## CdPd15Pt18Se30 (space group P-43m, No. 215)
r2SCAN results
ρ: 10.16 g cm⁻³
energy relative to competing phases: 68 meV atom⁻¹
cohesive energy E_c: 4.08 eV per atom
N(E_F): 0.43 per eV per atom